First-principles data

According to HSE06, a (110) thin film of Cu-Au-Sn compound CuAu$_5$Sn$_4$ (thickness ≈ 12 Å, Ag substituted for the outermost Sn) has an electronic density of states near the Fermi level (within about 0.2 eV) of 0.363 states/eV per atom.
According to r2SCAN+rVV10, the (10$\bar{1}$0) surface plane of Ti$_6$Pb$_2$O (titanium lead oxide) (space group #164) (d$_{slab}$ = 15.4 Å) has a surface energy per unit area of 1.57 J/m².
According to HSE06, the (001) surface plane of Ti-Pd compound Ti$_2$Pd$_5$ (space group #15) (d$_{slab}$ = 7.1 Å) has an electronic density of states near the Fermi level (within about 0.2 eV) of 0.489 states/eV per atom.
According to PBEsol, YSc3In4N8 (space group R3m) has a bulk modulus K of 189 GPa.